Simulation summary

Crystal	System	Method	Remark	⁶⁷Zn quadrupolar coupling constant C_Q [MHz]	Electric-field-gradient (EFG) asymmetry η
amorphous multicomponent oxide with In, Ga and Zn cations in a mole ratio of 1:2:1	Zn atom (bonded to 4 O; 3.43 Å from the defect) at an O vacancy (charge 0; the missing O was bonded to 1 In and 2 Ga; nearest metals Ga at 1.4 Å, In at 1.7 Å, Ga at 2.9 Å, Zn at 3.3 Å and Ga at 3.4 Å)	r2SCAN meta-GGA	such values missed their lab check; a learned potential made the glass; the sign means little, as η is near 1	-21.4	0.91